DFT results

[r2SCAN meta-GGA] barium palladium aluminum oxide BaPdAl2O5 [Pc]: volume = 14.5 Å^3/atom
[r2SCAN meta-GGA] iron hydride Fe6H [P4/mmm]: shear elastic modulus = 63 GPa, Young's modulus of elasticity = 169 GPa